First-principles data

Task: estimate the HSEsol result for trigonal PbMg$_{2}$SSe$_{2}$ (P$\bar{3}$m1, No. 164) (on the lattice of PbCd2SSe2).
Answer: calculated direct band gap 1.864 eV